{"compound": "InGaN2", "space_group": "P-4m2", "method": "RPA@r²SCAN", "mixing energy relative to GaN and InN in the F-43m structure [meV per atom]": 46.60}
{"compound": "YMn2SiP", "space_group": "I4mm", "method": "HSE06", "remark": "doubtful; without LO-TO splitting", "maximum zone-center phonon frequency (no LO-TO splitting) [cm-1]": 403}
{"compound": "Na2PdF3Br", "space_group": "Amm2", "method": "SevenNet-0 (machine-learned potential)", "remark": "without LO-TO splitting", "maximum zone-center phonon frequency (no LO-TO splitting) [cm-1]": 470}
{"compound": "Cd4Cu4As3P", "space_group": "I4mm", "method": "r2SCAN", "cell volume per atom [Å³ per atom]": 18}